Calculated properties

Q: What does r2SCAN on r2SCAN+rVV10 geometries give for a C atom (bonded to H, 2 C and Zr; one of 2 alike) of intact adsorbed ZrCp(NMe2)3 on hydroxylated (-111) surface of monoclinic ZrO₂ with 4.5 bridging OH groups per nm² (adsorbed at a surface density of 0.75 × 10¹⁴ per cm²) (remark: partly dissociated, with a bond stretched by over 18%; a bond of the surface opens)?
A: The Q_Bader of C (ground state) is -0.18 e, the final-state Bader charge of C, including the core-hole charge is -1.27 e and the Bader electrons gained by the adsorbate upon core-hole creation (overestimates the charge transfer) is 0.15.